Computed values

BEEF-vdW gives SrMoF6 (space group I4/m) a spin polarization P close to the Fermi level of 100 % and a maximum local spin moment of 1.722 Bohr magnetons.
GGA-PBEsol predicts that the (100) surface of Ba2AuSe (space group Cmcm) (11.3 Å film) (remark: doubtful) has a density of electronic states g(E) within roughly 0.2 eV on either side of the Fermi level of 0.617 states/eV per atom.
GGA-PBEsol predicts that an In atom occupying a Pt lattice site in MnP-type PtSi (on 1 of 16 sublattice sites) has a density of electronic states g(E) within roughly 0.4 eV on either side of the Fermi level of 0.276 states/eV per atom.
HSE gives Al substituting for Si in Hf3Si2 (space group P4/mbm) (1 in 12) a density of electronic states g(E) within roughly 0.4 eV on either side of the Fermi level of 0.524 states/eV per atom.